{"compound": "Mg2CdS3", "space_group": "Cc", "method": "LDA", "remark": "doubtful: it includes the strain energy of another functional's geometry", "energy of mixing from CdS and MgS in the F-43m structure [meV/atom]": 0.499}